Calculated properties

Crystal & Case & Method & Remark & E$_{B}$(Si 2p3/2) (adsorbate-free surface E$_{vac}$ = 0, calibrated to one experimental line) [eV] & Si 2p3/2 relative binding energy (substrate line set to zero) [eV] & Initial-state part of BE(Si 2p3/2) − BE(substrate Si 2p3/2) [eV] & Core-hole screening contribution to the Si 2p3/2 BE shift relative to the substrate signal [eV] \\
\hline
bare (0001) face of beta-Si$_{3}$N$_{4}$ & surface Si atom (bonded to 3 N, and to C of the adsorbate; 0.2 Å below the adsorbate-free surface's top heavy atom; one of 2 alike) beside reacted SiH3(NiPr2) (split into C6H14NSi (on N and Si), H (on Si) and 2 × H (on N)), areal coverage of 0.67 per square nanometer & r2SCAN ΔSCF on r2SCAN+rVV10 geometries & its lab check passed, but had no case like this; the surface is metastable, as it has a lower form; other products may be lower & 106.95 & 0.14 & 0.15 & -0.01 \\